Task: estimate the PBE0-D3(BJ)/SMD//B3LYP-D4 result for the aqueous cleavage of the Ge-Ge bond of GeH3-GeH3 (a cluster model of germanium) by OH⁻ (direct reaction in 1 M etchant without forming an adduct, 3 extra explicit solvent waters) (remark: this method missed its lab check).
Answer: reactant-complex free energy at 25 °C, referenced to the free reactants 31.7 kJ/mol, Gibbs energy change ΔG at 25 °C on going from the separate reactants to the first transition state (in which Ge–O forms, Ge–Ge breaks and H is transferred) 94.1 kJ/mol, ΔG(separated reactants → intermediate) at 25 °C, with the bond cleaved and a new substituent on the central atom 82.9 kJ/mol, Gibbs free energy change from the isolated reactants to the second transition state (hydrogen transfer) at 25 °C 101.4 kJ/mol and G(product complex) − G(separated reactants) at 25 °C 43.4 kJ/mol

Q: What does PBE0-D3(BJ)/SMD//B3LYP-D4 give for the aqueous cleavage of the Si-O bond of SiF-O at a corner of the cube Si8O12, whose other corners bear H (a cluster model of SiO2) by water (3 further explicit waters, in pure water, associative path) (remark: this method missed its lab check)?
A: The reactant-complex free energy at 25 °C, referenced to the free reactants is 23.2 kJ/mol, the Gibbs free energy of the first transition state (Si-O bond formation) relative to the separated reactants at 25 °C is 54.9 kJ/mol, the ΔG(INT1, adduct) at 25 °C relative to separated reactants is 26.7 kJ/mol, the ΔG(IM2) relative to isolated reactants (adduct, T = 25 °C) is 37.1 kJ/mol, the Gibbs free energy change from the isolated reactants to the third transition state (coupled Si-O cleavage and H transfer) at 25 °C is 64.3 kJ/mol and the G(product complex) − G(separated reactants) at 25 °C is 12.0 kJ/mol.

Task: estimate the ωB97M-V/C-PCM//B3LYP-D4 result for H3PO4-induced splitting of Al(OH)2(H2O)-OAl(OH)2(H2O) (Al2O3 model cluster) at its Al–O bond under aqueous conditions (3 additional explicit water molecules, 1 M etchant, pathway in which the metal first binds the incoming group) (remark: this method missed its lab check; includes the metal's uptake of water; the metal may hold too few waters; forms with a further bridge, which can be much lower, were left out).
Answer: reactant-complex free energy at 25 °C, referenced to the free reactants -11.4 kJ/mol, Gibbs free energy of the first transition state (Al-O bond formation) relative to the separated reactants at 25 °C 6.4 kJ/mol, relative Gibbs energy ΔG of the intermediate (bond uncleaved, incoming non-water group bound to the metal, 25 °C, separated reactants as zero) -73.9 kJ/mol, Gibbs free energy of TS2 (Al–O bond cleavage) relative to the separated reactants at 25 °C -7.4 kJ/mol and G(product complex) − G(separated reactants) at 25 °C -38.5 kJ/mol

Q: What does ωB97M-V/SMD//B3LYP-D4 give for the aqueous cleavage of the Zn-O bond of Zn(OH)(H2O)2-OZn(OH)(H2O)2 (a cluster model of an oxide of In, Ga, Zn or Sn, such as IGZO or ITO) by H2O2 (keeping its O-O bond) (3 additional explicit water molecules, 1 M etchant, pathway in which the metal first binds the incoming group) (remark: this method missed its lab check; includes the metal's uptake of water; the metal may hold too few waters; forms with a further bridge, which can be much lower, were left out)?
A: The reactant-complex free energy at 25 °C, referenced to the free reactants is -6.5 kJ/mol, the Gibbs free energy of the first transition state (Zn-O bond formation and 2 H transfers) relative to the separated reactants at 25 °C is 10.7 kJ/mol, the relative Gibbs energy ΔG of the intermediate (bond uncleaved, incoming non-water group bound to the metal, 25 °C, separated reactants as zero) is 2.1 kJ/mol, the Gibbs free energy of TS2 (Zn–O bond cleavage) relative to the separated reactants at 25 °C is 21.7 kJ/mol and the G(product complex) − G(separated reactants) at 25 °C is 11.7 kJ/mol.

Task: estimate the r2SCAN-D4/SMD//B3LYP-D4 result for the reaction of the SiGe oxide model cluster Ge(OH)3-OSi(OH)3 with HF and H3O⁺ in water that breaks the Ge–O bond (microsolvated by 3 additional H2O, c(preassociated etchant) = 1 mol/L, associative path) (remark: this method missed its lab check).
Answer: reactant-complex free energy at 25 °C, referenced to the free reactants 18.8 kJ/mol, Gibbs free energy of the first transition state (Ge-F bond formation and H transfer) relative to the separated reactants at 25 °C 24.9 kJ/mol, ΔG(INT1, adduct) at 25 °C relative to separated reactants 12.6 kJ/mol, Gibbs free energy change from the isolated reactants to the second transition state (hydrogen transfer) at 25 °C 11.5 kJ/mol, ΔG(IM2) relative to isolated reactants (adduct, T = 25 °C) 11.5 kJ/mol and Gibbs energy ΔG of the Ge–O bond-breaking transition state TS3 at 25 °C referenced to infinitely separated reactants 20.4 kJ/mol

Q: What does ωB97M-V/C-PCM//B3LYP-D4 give for the aqueous cleavage of the Si-Si bond of SiH2(OH)-Si(OH)3 (a cluster model of silicon) by OH⁻ (3 further explicit waters, etchant at 1 mol/L, associative path) (remark: this method missed its lab check)?
A: The reactant-complex free energy at 25 °C, referenced to the free reactants is -22.9 kJ/mol, the Gibbs free energy of the first transition state (Si-O bond formation and 2 H transfers) relative to the separated reactants at 25 °C is 9.4 kJ/mol, the ΔG(INT1, adduct) at 25 °C relative to separated reactants is -5.8 kJ/mol, the ΔG‡ of TS2 (Si–Si scission, 25 °C) measured from the separated reactants is 23.4 kJ/mol, the G_rel of intermediate 2 after bond scission and attachment of a new group to the center (25 °C, reference: separated reactants) is -8.3 kJ/mol and the relative Gibbs energy of the third transition state (hydrogen transfer, 25 °C, separated reactants = 0) is -5.0 kJ/mol.

Q: What does ωB97M-V/C-PCM//B3LYP-D4 give for the aqueous cleavage of the Si-Si bond of Si(OH)-Si across the dimer of a nine-atom cage cut from Si(100) and capped with H (a cluster model of silicon) by HF (with 3 extra explicit water molecules and 1 M etchant, via an associative route) (remark: this method missed its lab check)?
A: The reactant-complex free energy at 25 °C, referenced to the free reactants is 20.8 kJ/mol, the ΔG(INT1, adduct) at 25 °C relative to separated reactants is 67.5 kJ/mol, the ΔG‡ of TS2 (Si–Si scission, 25 °C) measured from the separated reactants is 67.5 kJ/mol, the G_rel of intermediate 2 after bond scission and attachment of a new group to the center (25 °C, reference: separated reactants) is 60.6 kJ/mol, the relative free energy of TS3 (2 H transfers, 25 °C, isolated reactants = 0) is 60.4 kJ/mol and the G(product complex) − G(separated reactants) at 25 °C is -87.4 kJ/mol.

Task: estimate the LC-ωPBE-D3(BJ)/SMD//B3LYP-D4 result for the attack of F⁻(aq) that cleaves the Ga–O linkage in Ga(OH)2(H2O)–OSi(OH)3 (a molecular model of gallium silicate) (3 additional explicit water molecules, 1 M etchant, pathway in which the metal first binds the incoming group) (remark: this method missed its lab check; includes the metal's uptake of water; the metal may hold too few waters; forms with a further bridge, which can be much lower, were left out).
Answer: reactant-complex free energy at 25 °C, referenced to the free reactants -3.8 kJ/mol, Gibbs free energy of the first transition state (Ga-F bond formation) relative to the separated reactants at 25 °C 19.2 kJ/mol, Gibbs free energy at 25 °C of intermediate Int1 (after the metal binds a new ligand other than water, before bond cleavage) referenced to the infinitely separated reactants -24.3 kJ/mol, ΔG‡ of TS2 (2 H transfers) measured from the separated reactants at 25 °C 31.5 kJ/mol, ΔG of the second intermediate vs. separated reactants (bond intact, new ligand other than H2O on the metal, 25 °C) 6.1 kJ/mol and Gibbs energy ΔG of the Ga–O bond-breaking transition state TS3 at 25 °C referenced to infinitely separated reactants 4.5 kJ/mol